Relaxed structures from a DFT study of the reaction O-H* + ZrCp(NMe2)3 → O-Zr(C5H5)(NMe2)2* + HNMe2 (first ligand exchange) on hydroxylated monoclinic ZrO2(-111), with 2.3 terminal OH, 2.3 bridging OH and 2.3 H2O per nm²

They can include metastable forms and reference structures, such as a clean host or a free molecule. Learned potentials proposed many of the starting structures, and made any amorphous part.

A slab (H24O84Zr36), relaxed in r2SCAN+rVV10 with the first 54 atoms held:
144
Lattice="11.9703 0 0 -4.9808 11.1149 0 0 0 32.5" pbc="T T F"
H 5.86 0.413 6.001
H 0.212 4.119 6
H 6.529 7.819 6
H 2.756 1.686 6.136
H 9.077 5.382 6.142
H 3.428 9.094 6.138
O 3.111 2.58 6.241
H 2.304 3.185 6.204
O -2.541 6.278 6.242
H 8.622 6.88 6.203
O 3.781 9.988 6.242
H 2.974 10.592 6.203
O 6.649 0.411 6.551
O 0.999 4.117 6.552
O 7.317 7.815 6.551
H 7.423 2.475 6.791
H 1.771 6.178 6.793
H -3.879 9.885 6.791
O 7.936 3.178 7.227
O 2.284 6.882 7.227
O -3.366 10.587 7.227
O 10.723 0.509 7.805
O 5.073 4.215 7.805
O -0.578 7.92 7.805
O 4.259 0.51 7.94
O -1.391 4.214 7.941
O 4.928 7.92 7.941
Zr 9.599 2.321 8.351
Zr 3.822 2.596 8.441
Zr 3.948 6.026 8.35
Zr -1.828 6.301 8.441
Zr -1.702 9.731 8.35
Zr 4.492 10.006 8.441
O 8.315 0.715 8.514
O 2.665 4.42 8.515
O -2.986 8.125 8.513
Zr 6.312 0.16 8.612
O 1.773 2 8.566
Zr 0.662 3.865 8.612
O 8.094 5.705 8.568
Zr 6.982 7.569 8.612
O 2.442 9.41 8.565
Zr 0.514 0.441 8.912
Zr 6.833 4.146 8.912
Zr 1.183 7.851 8.912
O 5.869 2.146 9.228
O 0.219 5.851 9.228
O 6.539 9.556 9.228
O -0.573 2.288 9.497
O 5.747 5.994 9.497
O 0.096 9.698 9.497
O 8.567 3.174 9.825
O 2.917 6.88 9.825
O -2.733 10.584 9.825
O 3.771 2.894 10.494
O -1.879 6.599 10.494
O 4.441 10.303 10.494
O 6.674 0.198 10.878
O 1.024 3.903 10.879
O 7.344 7.608 10.879
O 0.222 0.334 11.048
O 6.541 4.039 11.048
O 0.891 7.744 11.048
Zr 5.516 2.042 11.401
Zr -0.134 5.748 11.401
Zr 6.186 9.452 11.401
O 4.249 0.457 11.66
Zr -0.256 2.344 11.66
O -1.401 4.162 11.66
Zr 6.064 6.049 11.66
O 4.919 7.867 11.66
Zr 0.414 9.754 11.66
O 9.736 1.735 11.839
Zr 8.588 3.556 11.846
O 4.086 5.44 11.839
Zr 2.938 7.261 11.846
O -1.564 9.145 11.839
Zr -2.713 10.966 11.846
Zr 8.471 0.149 12.078
Zr 2.82 3.854 12.078
Zr -2.83 7.559 12.078
O 1.788 1.858 12.449
O 8.108 5.563 12.449
O 2.458 9.268 12.449
O 7.31 1.997 12.612
O 1.659 5.702 12.612
O -3.991 9.407 12.612
O 4.569 3.004 12.986
O -1.082 6.709 12.986
O 5.238 10.414 12.986
O -0.25 2.696 13.691
O 6.069 6.401 13.691
O 0.419 10.106 13.69
O 8.911 3.608 14.003
O 3.26 7.313 14.003
O -2.39 11.018 14.003
O 8.116 0.043 14.238
O 2.466 3.748 14.238
O -3.185 7.453 14.238
Zr 1.501 1.75 14.591
Zr 7.821 5.455 14.591
Zr 2.17 9.161 14.591
O 0.247 0.187 14.941
Zr 7.671 2.023 14.867
O 6.567 3.892 14.942
Zr 2.02 5.728 14.868
O 0.917 7.597 14.942
Zr -3.63 9.432 14.867
O 5.663 1.469 14.954
Zr 4.514 3.301 15.033
O 0.012 5.174 14.955
Zr -1.137 7.006 15.033
O 6.332 8.879 14.954
Zr 5.184 10.711 15.033
Zr -1.272 3.579 15.163
Zr 5.048 7.284 15.162
Zr -0.602 10.989 15.162
O 9.719 1.677 15.553
O 4.069 5.381 15.553
O -1.581 9.086 15.554
O 3.262 1.687 15.693
O -2.389 5.392 15.693
O 3.932 9.098 15.692
O 0.403 2.73 16.272
O 6.723 6.436 16.272
O 1.073 10.142 16.272
H 0.916 3.44 16.699
H 7.236 7.147 16.698
H 1.586 10.854 16.697
O 7.321 1.734 16.925
O 1.67 5.44 16.925
O -3.981 9.144 16.925
O 5.217 3.296 17.244
O -0.434 7 17.244
O 5.887 10.707 17.244
H 6.017 2.686 17.279
H 0.367 6.391 17.279
H 6.687 10.096 17.279
H 11.231 0.482 17.352
H 5.579 4.186 17.355
H -0.073 7.891 17.356
H 8.11 1.724 17.476
H 2.458 5.432 17.476
H -3.192 9.137 17.475

A slab (C11H47N3O84Zr37), relaxed in r2SCAN+rVV10 with the first 54 atoms held:
182
Lattice="11.9703 0 0 -4.9808 11.1149 0 0 0 32.5" pbc="T T F"
H 5.86 0.413 6.001
H 0.212 4.119 6
H 6.529 7.819 6
H 2.756 1.686 6.136
H 9.077 5.382 6.142
H 3.428 9.094 6.138
O 3.111 2.58 6.241
H 2.304 3.185 6.204
O -2.541 6.278 6.242
H 8.622 6.88 6.203
O 3.781 9.988 6.242
H 2.974 10.592 6.203
O 6.649 0.411 6.551
O 0.999 4.117 6.552
O 7.317 7.815 6.551
H 7.423 2.475 6.791
H 1.771 6.178 6.793
H -3.879 9.885 6.791
O 7.936 3.178 7.227
O 2.284 6.882 7.227
O -3.366 10.587 7.227
O 10.723 0.509 7.805
O 5.073 4.215 7.805
O -0.578 7.92 7.805
O 4.259 0.51 7.94
O -1.391 4.214 7.941
O 4.928 7.92 7.941
Zr 9.599 2.321 8.351
Zr 3.822 2.596 8.441
Zr 3.948 6.026 8.35
Zr -1.828 6.301 8.441
Zr -1.702 9.731 8.35
Zr 4.492 10.006 8.441
O 8.315 0.715 8.514
O 2.665 4.42 8.515
O -2.986 8.125 8.513
Zr 6.312 0.16 8.612
O 1.773 2 8.566
Zr 0.662 3.865 8.612
O 8.094 5.705 8.568
Zr 6.982 7.569 8.612
O 2.442 9.41 8.565
Zr 0.514 0.441 8.912
Zr 6.833 4.146 8.912
Zr 1.183 7.851 8.912
O 5.869 2.146 9.228
O 0.219 5.851 9.228
O 6.539 9.556 9.228
O -0.573 2.288 9.497
O 5.747 5.994 9.497
O 0.096 9.698 9.497
O 8.567 3.174 9.825
O 2.917 6.88 9.825
O -2.733 10.584 9.825
O 3.772 2.908 10.503
O -1.866 6.614 10.487
O 4.441 10.3 10.478
O 6.674 0.198 10.876
O 1.04 3.918 10.879
O 7.335 7.601 10.882
O 0.224 0.343 11.047
O 6.54 4.054 11.053
O 0.888 7.73 11.053
Zr 5.508 2.054 11.404
Zr -0.115 5.738 11.383
Zr 6.189 9.448 11.388
O 4.245 0.457 11.637
Zr -0.257 2.357 11.649
O -1.408 4.164 11.576
Zr 0.415 9.749 11.648
Zr 6.046 6.061 11.728
O 4.917 7.86 11.677
Zr 8.589 3.583 11.831
O 4.075 5.439 11.842
Zr -2.711 10.967 11.842
O 9.751 1.746 11.873
Zr 2.945 7.247 11.863
O -1.555 9.129 11.853
Zr 8.471 0.157 12.046
Zr 2.826 3.858 12.108
Zr -2.842 7.555 12.053
O 1.796 1.873 12.442
O 8.093 5.591 12.442
O 2.469 9.246 12.436
O 7.316 2.025 12.587
O -3.992 9.398 12.586
O 1.656 5.707 12.661
O 5.224 10.381 12.945
O 4.577 3.015 13.002
O -1.11 6.602 12.986
O -0.185 2.889 13.654
O 0.431 10.127 13.656
O 6.016 6.346 13.792
O 8.917 3.656 13.974
O -2.364 10.993 13.973
O 3.314 7.277 14.094
O 8.109 0.067 14.16
O -3.164 7.484 14.22
O 2.52 3.801 14.293
Zr 1.498 1.756 14.557
Zr 7.801 5.471 14.572
Zr 2.172 9.18 14.558
O 0.224 0.201 14.65
Zr 7.678 2.035 14.808
O 0.867 7.624 14.802
Zr -3.617 9.459 14.834
O 5.674 1.454 14.883
Zr 2.054 5.777 14.917
O 6.594 3.871 15.036
Zr -1.111 7.001 14.967
Zr 5.191 10.777 14.961
Zr 4.552 3.267 15.081
O 6.367 8.914 15.082
Zr -0.583 10.997 15.135
Zr -1.269 3.601 15.153
O 0.111 5.209 15.238
O 9.707 1.725 15.437
Zr 5.053 7.391 15.425
O 3.242 1.652 15.627
O -1.551 9.084 15.558
O 3.945 9.218 15.585
O -2.36 5.413 15.681
O 4.058 5.279 15.907
O 0.251 2.476 16.208
O 6.886 6.472 16.229
O 1.096 10.149 16.226
H 1.63 10.881 16.614
O 7.395 1.458 16.833
H 7.397 7.095 16.757
O 2.131 6.523 16.928
O -3.826 9.688 16.909
H 11.282 0.884 17.042
H 0.693 2.902 16.975
H 2.459 3.689 17.012
H -0.99 8.311 17.098
O 5.979 11.079 17.095
H 6.029 2.263 17.205
O 5.137 2.715 17.193
H 1.333 6.993 17.205
H 6.824 10.529 17.174
O -0.694 7.393 17.317
H 8.193 1.435 17.369
H -3.063 9.902 17.451
H 2.857 8.67 17.734
N 4.711 7.599 17.776
H 5.124 3.41 17.921
H 7.007 4.929 17.868
H -1.345 7.002 17.909
C 2.114 3.678 18.043
H 0.344 5.064 18.01
H 4.284 9.677 17.982
C 3.831 8.712 18.213
Zr 3.652 5.638 18.251
H 6.46 8.67 18.357
C 0.874 4.261 18.5
H 6.593 6.91 18.513
C 5.919 7.752 18.613
H 3.262 1.938 18.829
C 2.419 2.604 18.935
H 7.129 3.506 18.916
C 6.759 4.54 18.854
N 5.321 4.594 19.089
H 0.971 6.905 19.262
H 3.683 8.655 19.296
H 7.306 5.114 19.617
C 0.501 3.601 19.664
H 5.644 7.823 19.672
C 1.453 2.586 19.932
N 2.882 6.399 19.997
H 5.28 2.795 20.215
C 1.562 6.969 20.173
H -0.359 3.839 20.276
C 5.034 3.861 20.327
H 1.625 8.027 20.467
H 3.981 3.925 20.599
H 1.434 1.915 20.781
H 1.008 6.434 20.958
H 4.673 6.252 21.103
H 5.637 4.253 21.157
C 3.644 6.586 21.219
H 3.667 7.648 21.507
H 3.193 6.032 22.055

A slab (C11H47N3O84Zr37), relaxed in r2SCAN+rVV10 with the first 54 atoms held:
182
Lattice="11.9703 0 0 -4.9808 11.1149 0 0 0 32.5" pbc="T T F"
H 5.86 0.413 6.001
H 0.212 4.119 6
H 6.529 7.819 6
H 2.756 1.686 6.136
H 9.077 5.382 6.142
H 3.428 9.094 6.138
O 3.111 2.58 6.241
H 2.304 3.185 6.204
O -2.541 6.278 6.242
H 8.622 6.88 6.203
O 3.781 9.988 6.242
H 2.974 10.592 6.203
O 6.649 0.411 6.551
O 0.999 4.117 6.552
O 7.317 7.815 6.551
H 7.423 2.475 6.791
H 1.771 6.178 6.793
H -3.879 9.885 6.791
O 7.936 3.178 7.227
O 2.284 6.882 7.227
O -3.366 10.587 7.227
O 10.723 0.509 7.805
O 5.073 4.215 7.805
O -0.578 7.92 7.805
O 4.259 0.51 7.94
O -1.391 4.214 7.941
O 4.928 7.92 7.941
Zr 9.599 2.321 8.351
Zr 3.822 2.596 8.441
Zr 3.948 6.026 8.35
Zr -1.828 6.301 8.441
Zr -1.702 9.731 8.35
Zr 4.492 10.006 8.441
O 8.315 0.715 8.514
O 2.665 4.42 8.515
O -2.986 8.125 8.513
Zr 6.312 0.16 8.612
O 1.773 2 8.566
Zr 0.662 3.865 8.612
O 8.094 5.705 8.568
Zr 6.982 7.569 8.612
O 2.442 9.41 8.565
Zr 0.514 0.441 8.912
Zr 6.833 4.146 8.912
Zr 1.183 7.851 8.912
O 5.869 2.146 9.228
O 0.219 5.851 9.228
O 6.539 9.556 9.228
O -0.573 2.288 9.497
O 5.747 5.994 9.497
O 0.096 9.698 9.497
O 8.567 3.174 9.825
O 2.917 6.88 9.825
O -2.733 10.584 9.825
O 3.771 2.909 10.503
O -1.865 6.616 10.492
O 4.444 10.302 10.476
O 6.673 0.2 10.873
O 1.039 3.925 10.884
O 7.337 7.601 10.884
O 0.223 0.344 11.047
O 6.538 4.052 11.052
O 0.888 7.727 11.054
Zr 5.508 2.053 11.403
Zr -0.122 5.745 11.397
Zr 6.191 9.447 11.388
O 4.242 0.458 11.629
Zr -0.256 2.362 11.65
O -1.411 4.165 11.575
Zr 0.411 9.749 11.643
Zr 6.048 6.061 11.725
O 4.917 7.859 11.674
Zr 8.588 3.582 11.831
O 4.075 5.437 11.838
Zr -2.713 10.971 11.838
O 9.754 1.746 11.873
Zr 2.949 7.241 11.86
O -1.555 9.133 11.855
Zr 8.474 0.16 12.038
Zr 2.825 3.856 12.11
Zr -2.835 7.552 12.063
O 1.792 1.877 12.441
O 8.093 5.587 12.438
O 2.473 9.247 12.418
O 7.314 2.022 12.586
O -3.99 9.4 12.583
O 1.661 5.706 12.677
O 5.219 10.376 12.945
O 4.574 3.009 13.004
O -1.107 6.605 13.005
O 0.438 10.144 13.648
O -0.182 2.904 13.656
O 6.014 6.343 13.788
O 8.916 3.648 13.97
O -2.369 11.01 13.967
O 3.324 7.28 14.095
O 8.11 0.064 14.154
O -3.183 7.477 14.223
O 2.518 3.803 14.294
Zr 2.176 9.186 14.523
O 0.216 0.205 14.638
Zr 1.494 1.758 14.558
Zr 7.806 5.464 14.566
Zr 7.674 2.03 14.806
O 0.885 7.625 14.765
Zr -3.616 9.461 14.823
O 5.671 1.442 14.89
Zr 2.046 5.781 14.911
O 6.592 3.863 15.03
Zr -1.128 7.031 15.014
Zr 5.187 10.776 14.962
Zr 4.55 3.262 15.083
O 6.355 8.919 15.075
Zr -0.597 10.99 15.13
Zr -1.269 3.608 15.156
O 0.132 5.208 15.284
O 9.705 1.726 15.435
Zr 5.065 7.394 15.412
O -1.56 9.081 15.497
O 3.237 1.655 15.632
O 3.926 9.214 15.6
O -2.359 5.409 15.66
O 4.045 5.271 15.915
O 0.236 2.463 16.218
O 6.88 6.459 16.222
O 1.08 10.104 16.239
H 1.612 10.839 16.621
O 7.396 1.429 16.828
H 7.413 7.039 16.777
H 2.305 3.814 16.942
O -3.804 9.714 16.882
H 11.294 0.897 17.024
H 0.678 2.891 16.982
O 2.09 6.613 17.007
H 2.191 7.572 17.052
O 5.994 11.09 17.093
H 6.042 2.244 17.192
O 5.154 2.705 17.187
O -0.503 7.3 17.235
H -0.368 8.26 17.24
H 6.841 10.55 17.185
H 0.409 6.915 17.284
H 8.196 1.423 17.362
H -3.023 9.719 17.438
H 7.02 4.877 17.842
N 4.705 7.607 17.778
H 2.94 8.87 17.759
H 5.148 3.39 17.923
C 2.047 3.793 17.998
H 0.194 5.076 18.124
H 4.436 9.698 18.074
Zr 3.684 5.616 18.271
H 6.531 8.58 18.297
C 3.906 8.761 18.252
C 0.811 4.301 18.549
H 6.555 6.823 18.513
C 5.937 7.708 18.594
H 3.324 2.089 18.673
C 6.787 4.51 18.84
C 2.472 2.725 18.856
H 7.16 3.478 18.919
N 5.35 4.562 19.096
H 1.013 6.883 19.346
H 3.721 8.664 19.326
H 7.342 5.102 19.581
C 0.563 3.618 19.728
H 5.686 7.833 19.654
C 1.585 2.653 19.92
N 2.946 6.39 20.026
H 5.32 2.769 20.228
C 1.63 6.96 20.237
C 5.086 3.837 20.344
H -0.261 3.81 20.403
H 1.701 8.021 20.524
H 4.041 3.913 20.641
H 1.663 1.978 20.761
H 1.102 6.432 21.042
H 4.762 6.236 21.094
H 5.715 4.226 21.155
C 3.737 6.575 21.231
H 3.77 7.636 21.518
H 3.301 6.025 22.077

A slab (C11H47N3O84Zr37), relaxed in r2SCAN+rVV10 with the first 54 atoms held:
182
Lattice="11.9703 0 0 -4.9808 11.1149 0 0 0 32.5" pbc="T T F"
H 5.86 0.413 6.001
H 0.212 4.119 6
H 6.529 7.819 6
H 2.756 1.686 6.136
H 9.077 5.382 6.142
H 3.428 9.094 6.138
O 3.111 2.58 6.241
H 2.304 3.185 6.204
O -2.541 6.278 6.242
H 8.622 6.88 6.203
O 3.781 9.988 6.242
H 2.974 10.592 6.203
O 6.649 0.411 6.551
O 0.999 4.117 6.552
O 7.317 7.815 6.551
H 7.423 2.475 6.791
H 1.771 6.178 6.793
H -3.879 9.885 6.791
O 7.936 3.178 7.227
O 2.284 6.882 7.227
O -3.366 10.587 7.227
O 10.723 0.509 7.805
O 5.073 4.215 7.805
O -0.578 7.92 7.805
O 4.259 0.51 7.94
O -1.391 4.214 7.941
O 4.928 7.92 7.941
Zr 9.599 2.321 8.351
Zr 3.822 2.596 8.441
Zr 3.948 6.026 8.35
Zr -1.828 6.301 8.441
Zr -1.702 9.731 8.35
Zr 4.492 10.006 8.441
O 8.315 0.715 8.514
O 2.665 4.42 8.515
O -2.986 8.125 8.513
Zr 6.312 0.16 8.612
O 1.773 2 8.566
Zr 0.662 3.865 8.612
O 8.094 5.705 8.568
Zr 6.982 7.569 8.612
O 2.442 9.41 8.565
Zr 0.514 0.441 8.912
Zr 6.833 4.146 8.912
Zr 1.183 7.851 8.912
O 5.869 2.146 9.228
O 0.219 5.851 9.228
O 6.539 9.556 9.228
O -0.573 2.288 9.497
O 5.747 5.994 9.497
O 0.096 9.698 9.497
O 8.567 3.174 9.825
O 2.917 6.88 9.825
O -2.733 10.584 9.825
O 3.77 2.908 10.502
O -1.867 6.611 10.493
O 4.442 10.295 10.477
O 6.674 0.198 10.874
O 1.038 3.925 10.884
O 7.335 7.599 10.884
O 0.223 0.342 11.046
O 6.538 4.053 11.051
O 0.888 7.727 11.053
Zr 5.507 2.053 11.403
Zr -0.121 5.744 11.397
Zr 6.191 9.446 11.387
O 4.245 0.456 11.631
Zr -0.255 2.358 11.647
O -1.409 4.165 11.587
Zr 0.413 9.749 11.644
Zr 6.047 6.059 11.727
O 4.918 7.859 11.686
Zr 8.587 3.583 11.83
O 4.072 5.438 11.837
Zr -2.71 10.968 11.84
O 9.751 1.746 11.866
Zr 2.947 7.241 11.861
O -1.556 9.13 11.85
Zr 8.474 0.16 12.038
Zr 2.824 3.856 12.11
Zr -2.838 7.551 12.062
O 1.796 1.874 12.438
O 8.089 5.586 12.443
O 2.472 9.243 12.425
O 7.315 2.024 12.583
O -3.988 9.396 12.582
O 1.657 5.711 12.679
O 5.227 10.385 12.943
O 4.574 3.012 13.002
O -1.102 6.618 13.006
O -0.186 2.87 13.653
O 0.432 10.126 13.651
O 6.003 6.33 13.794
O 8.914 3.65 13.972
O -2.365 11.009 13.968
O 3.306 7.274 14.106
O 8.11 0.065 14.151
O -3.19 7.465 14.223
O 2.516 3.797 14.292
Zr 2.176 9.19 14.537
Zr 1.501 1.751 14.557
Zr 7.8 5.463 14.576
O 0.228 0.195 14.658
Zr 7.673 2.03 14.802
Zr -3.611 9.454 14.822
O 5.671 1.443 14.88
Zr 2.037 5.771 14.922
O 0.879 7.628 14.856
O 6.587 3.864 15.03
Zr -1.129 7.05 15.007
Zr 5.194 10.775 14.959
Zr 4.546 3.257 15.082
Zr -1.269 3.597 15.144
O 6.356 8.908 15.061
Zr -0.588 10.979 15.143
O 0.118 5.183 15.227
O 9.707 1.717 15.434
Zr 5.06 7.395 15.41
O -1.558 9.07 15.473
O 3.244 1.649 15.632
O 3.937 9.218 15.586
O -2.37 5.398 15.693
O 4.008 5.269 15.935
O 0.242 2.474 16.219
O 6.87 6.455 16.239
O 1.118 10.145 16.217
H 1.644 10.886 16.597
H 7.393 7.085 16.749
O 7.404 1.455 16.83
O -3.807 9.626 16.888
H 11.32 0.869 17.041
H 0.709 2.87 16.983
H 2.258 3.908 17.015
O 1.993 6.518 17.048
H 1.872 7.474 17.102
O 6.009 11.065 17.095
H 6.06 2.268 17.195
O 5.167 2.72 17.176
H 6.845 10.512 17.189
H 0.211 6.587 17.334
O -0.722 6.907 17.311
H 8.207 1.438 17.359
H -3.011 9.633 17.426
H -1.265 6.131 17.51
H 2.886 8.819 17.719
N 4.673 7.606 17.761
H 5.133 3.405 17.908
H 7.031 4.897 17.987
H 4.365 9.697 18.021
C 2.07 3.706 18.068
C 3.852 8.754 18.216
H 3.231 1.814 18.309
Zr 3.658 5.632 18.277
H 6.465 8.597 18.356
H 6.523 6.836 18.507
H 0.379 5.097 18.624
C 5.883 7.703 18.61
C 2.438 2.452 18.666
C 0.914 4.18 18.796
H 7.093 3.463 19.025
C 6.732 4.5 18.957
N 5.283 4.556 19.114
H 1.065 7.128 19.288
H 3.673 8.672 19.292
C 1.603 2.228 19.747
H 5.604 7.783 19.667
C 0.669 3.294 19.832
H 7.236 5.067 19.751
N 2.923 6.441 20.021
H 5.109 2.706 20.14
C 1.63 7.066 20.216
C 4.9 3.773 20.294
H 1.659 1.385 20.422
H 3.833 3.861 20.507
H -0.09 3.412 20.594
H 1.74 8.088 20.608
H 1.025 6.497 20.936
H 4.693 6.161 21.138
H 5.461 4.103 21.177
C 3.679 6.536 21.259
H 3.747 7.582 21.593
H 3.194 5.969 22.067

A slab (C11H47N3O84Zr37), relaxed in r2SCAN+rVV10 with the first 54 atoms held:
182
Lattice="11.9703 0 0 -4.9808 11.1149 0 0 0 32.5" pbc="T T F"
H 5.86 0.413 6.001
H 0.212 4.119 6
H 6.529 7.819 6
H 2.756 1.686 6.136
H 9.077 5.382 6.142
H 3.428 9.094 6.138
O 3.111 2.58 6.241
H 2.304 3.185 6.204
O -2.541 6.278 6.242
H 8.622 6.88 6.203
O 3.781 9.988 6.242
H 2.974 10.592 6.203
O 6.649 0.411 6.551
O 0.999 4.117 6.552
O 7.317 7.815 6.551
H 7.423 2.475 6.791
H 1.771 6.178 6.792
H -3.879 9.885 6.791
O 7.936 3.178 7.227
O 2.284 6.882 7.227
O -3.366 10.587 7.227
O 10.723 0.509 7.805
O 5.073 4.215 7.805
O -0.578 7.92 7.805
O 4.259 0.51 7.94
O -1.391 4.214 7.941
O 4.928 7.92 7.941
Zr 9.599 2.321 8.351
Zr 3.822 2.596 8.441
Zr 3.948 6.026 8.35
Zr -1.828 6.301 8.441
Zr -1.702 9.731 8.35
Zr 4.492 10.006 8.441
O 8.315 0.715 8.514
O 2.665 4.42 8.515
O -2.986 8.125 8.513
Zr 6.312 0.16 8.612
O 1.773 2 8.566
Zr 0.662 3.864 8.612
O 8.094 5.704 8.568
Zr 6.982 7.569 8.612
O 2.442 9.41 8.565
Zr 0.514 0.441 8.912
Zr 6.834 4.146 8.912
Zr 1.183 7.85 8.912
O 5.869 2.146 9.228
O 0.219 5.851 9.228
O 6.539 9.556 9.228
O -0.573 2.288 9.497
O 5.747 5.994 9.497
O 0.096 9.698 9.497
O 8.567 3.174 9.825
O 2.917 6.88 9.825
O -2.733 10.584 9.825
O 3.769 2.891 10.496
O -1.88 6.594 10.494
O 4.44 10.3 10.493
O 6.672 0.198 10.879
O 1.024 3.903 10.881
O 7.343 7.607 10.88
O 0.222 0.333 11.047
O 6.541 4.04 11.048
O 0.89 7.742 11.048
Zr 5.512 2.044 11.405
Zr -0.132 5.746 11.401
Zr 6.186 9.451 11.4
O 4.249 0.456 11.666
Zr -0.256 2.344 11.659
O -1.401 4.163 11.666
Zr 6.063 6.049 11.664
O 4.92 7.868 11.665
Zr 0.413 9.752 11.658
O 9.734 1.736 11.832
Zr 8.588 3.557 11.845
O 4.085 5.441 11.836
Zr 2.939 7.259 11.847
O -1.567 9.144 11.833
Zr -2.712 10.965 11.844
Zr 8.47 0.15 12.073
Zr 2.823 3.853 12.084
Zr -2.83 7.557 12.076
O 1.787 1.856 12.449
O 2.457 9.267 12.446
O 8.105 5.563 12.453
O 7.31 1.998 12.61
O 1.661 5.701 12.616
O -3.992 9.407 12.614
O 4.57 3.009 12.991
O -1.077 6.713 12.984
O 5.244 10.423 12.982
O -0.258 2.681 13.691
O 6.059 6.388 13.698
O 0.411 10.083 13.691
O 8.903 3.602 14.002
O 3.257 7.319 14.007
O -2.393 11.014 14
O 8.115 0.039 14.227
O 2.459 3.739 14.243
O -3.183 7.451 14.233
Zr 1.5 1.748 14.589
Zr 7.814 5.453 14.597
Zr 2.167 9.159 14.588
O 5.66 1.454 14.925
Zr 7.662 2.015 14.858
O 0.008 5.167 14.945
Zr 2.021 5.724 14.87
O 6.326 8.879 14.944
Zr -3.633 9.43 14.86
O 0.25 0.184 14.966
O 6.57 3.88 14.979
Zr -1.139 7 15.028
O 0.919 7.592 14.962
Zr 5.182 10.708 15.025
Zr 4.518 3.31 15.051
Zr -1.279 3.575 15.158
Zr 5.043 7.279 15.177
Zr -0.604 10.986 15.158
O 4.064 5.378 15.524
O 9.715 1.674 15.558
O -1.589 9.085 15.562
O 3.249 1.677 15.703
O -2.389 5.39 15.69
O 3.931 9.109 15.688
O 0.4 2.742 16.275
O 6.77 6.481 16.252
O 1.071 10.146 16.275
H 7.275 7.227 16.633
H 0.906 3.481 16.664
H 1.591 10.872 16.675
O 7.334 1.639 16.92
O 1.67 5.408 16.924
O -3.992 9.098 16.923
H 6.012 2.597 17.248
O 5.186 3.157 17.192
O -0.432 6.979 17.244
H 11.246 0.471 17.337
H 0.364 6.356 17.254
H -0.051 7.866 17.327
H 6.68 10.081 17.282
O 5.887 10.698 17.258
H 8.164 1.632 17.408
H 2.433 5.437 17.522
H -3.189 9.075 17.454
H 3.519 7.465 17.67
H 4.629 2.983 17.997
H 2.261 2.222 18.126
H 5.116 6.752 18.051
H 6.855 5.236 18.309
C 4.196 7.151 18.484
H 4.188 0.787 18.687
H 1.993 3.71 19.041
H 1.635 6.998 19.024
H 4.443 8.076 19.028
C 2.383 2.69 19.112
H 6.954 2.762 19.313
N 3.556 6.163 19.333
C 6.781 4.976 19.357
N 3.785 2.69 19.53
C 4.27 1.327 19.646
H 1.755 2.14 19.827
C 2.303 6.711 19.846
C 6.819 3.667 19.888
H 5.315 1.306 19.954
Zr 4.429 4.529 20.321
H 3.685 0.756 20.382
C 6.584 5.871 20.434
H 6.502 6.945 20.356
H 1.778 5.98 20.463
H 2.475 7.614 20.451
C 6.649 3.748 21.289
C 6.501 5.113 21.629
H 6.619 2.917 21.98
H 2.809 2.441 22.106
N 3.343 4.463 22.062
H 3.79 6.497 22.371
H 6.348 5.505 22.624
C 2.793 3.32 22.752
C 3.343 5.646 22.896
H 1.751 3.5 23.055
H 2.32 5.941 23.173
H 3.357 3.081 23.667
H 3.907 5.495 23.83
